Computed values

## PtZrHfTe₆ [#156], neutral Te vacancy (site 2 of 6), 36-atom cell
r²SCAN+D3(BJ) results
average outward movement of the atoms coordinating the defect site: 0.410 Å
largest displacement magnitude among host-lattice atoms: 0.485 Å